## Ba2FeRuO6 (Fm-3m)
HSE06 hybrid DFT results
max abs(m) in Fe atomic spheres: 4.00 μ_B
max abs(m) in Ru atomic spheres: 1.61 μ_B
max abs(m) in O atomic spheres: 0.20 μ_B

## RaPdCl5 (Immm)
HSE06 hybrid DFT results
max abs(m) in Pd atomic spheres: 0.44 μ_B

## Sr2SmCu2TaO8 (P4/mmm)
HSE06 hybrid DFT results
remark: 4f moments left out
max abs(m) in Cu atomic spheres: 0.69 μ_B

## Zr3IBr7 (P3m1)
HSE06 hybrid DFT results
max abs(m) in Zr atomic spheres: 0.37 μ_B

## C6H24Ba2N2NiO24 (P-1)
HSE06 hybrid DFT results
max abs(m) in Ni atomic spheres: 1.73 μ_B

## Ta12O29(AsO4) (C2)
HSE06 hybrid DFT results
max abs(m) in O atomic spheres: 0.46 μ_B

## KMnAlH6 (P-6m2)
HSE06 hybrid DFT results
max abs(m) in Mn atomic spheres: 0.66 μ_B

## CrSO4·3H2O (Cc)
HSE06 hybrid DFT results
max abs(m) in Cr atomic spheres: 3.17 μ_B